Calculated properties

freestanding (-111)-oriented monoclinic ZrO2 (P21/c) thin film with a thickness of 6 cation layers, bare, doped with 1 Ge for Zr per 44 Å² cell, dopants in the outermost cation layer
functional: r²SCAN+rVV10
remark: this method missed its lab check
segregation energy from the film's middle (negative if favorable): -0.689 eV per Ge

freestanding (-111)-oriented monoclinic Hf0.5Zr0.5O2 (P21/c) thin film with a thickness of 6 cation layers, Hf and Zr in alternate planes, bare, doped with 1 Ge for Hf per 44 Å² cell, dopants in the second cation layer
functional: r²SCAN+rVV10
remark: this method missed its lab check
segregation energy from the film's middle (negative if favorable): -0.042 eV per Ge